DFT results

Calculations on BaSr2Lu2O6 in I4/mmm, No. 139 with WC yield an electron band mass of 1.08 m0.
With HSE06, we obtain for tetragonal SiS2 in I-42d, No. 122 (at p = 3 GPa) an electron band mass of 0.44 m0.
Calculations on RbIn2TlSe4 in P-6m2, No. 187 with rSCAN yield an electron band mass of 0.31 m0.
Calculations on Cs2PtBi2 in Cmcm, No. 63 with r²SCAN yield an electron band mass of 0.27 m0.
As measured, SiO2 (amorphous) has an electron mass of 0.5 m_e (film, tunnelling effective mass, thermally grown thin oxide, Fowler-Nordheim tunnelling). Calculations on SiO2 in P6_222, No. 180 (+1.6% [0001] uniaxial strain) with PBEsol yield an electron band mass of 0.53 m0.
With r²SCAN, we obtain for Mg4Sb2S in I4/mmm, No. 139 an electron band mass of 0.19 m0.
Calculations on CsRbCa2Bi2 in P4mm, No. 99 with vdW-DF3-opt1 yield an electron band mass of 0.15 m0.
With LDA, we obtain for MgMnSe2 in P-4m2, No. 115 (-1% equibiaxial strain in (001)) an electron band mass of 1.78 m0.
Calculations on LiAuAl2Se4 in I-42m with r²SCAN yield an electron band mass of 0.22 m0.
With TM, we obtain for PtSe2O8 in C2/m, No. 12 an electron band mass of 2.64 m0.
Calculations on MgBeZn2Te4 in P3m1, No. 156 with HLE17 yield an electron band mass of 0.19 m0.
Calculations on C6H18Cl4P2Si in P2_1/c, No. 14 (at p = 2 GPa) with TASK (remark: doubtful) yield an electron band mass of 2.15 m0.
Calculations on C4H4N8 in P21/c (at 0.5 GPa) with r²SCAN+D3(BJ) yield an electron band mass of 1.56 m0.
Calculations on W4Te7Se in Cm with rev-vdW-DF2 (remark: doubtful) yield an electron band mass of 0.46 m0.
Calculations on Ag2MgSiO4 in I-4 (at 8 GPa) with TASK yield an electron band mass of 0.43 m0.
With HSE06, we obtain for H2Ca2O3 in P-3m1, No. 164 an electron band mass of 0.50 m0.